At the r²SCAN level, ScHfZrN3 (space group Imm2) shows a formation energy of -2.05 eV per atom.
According to PBEsol, the (111) surface of ReBe3 (space group Pm-3m) has a work function of 5.43 eV.
According to HSE06, Rb<sub>2</sub>HfTaON<sub>3</sub> (space group No. 61) has a calculated least direct gap of 3.21 eV.
According to r²SCAN+rVV10, CdBi<sub>2</sub> (space group No. 58) has a volume of 30.5 Å³ per atom.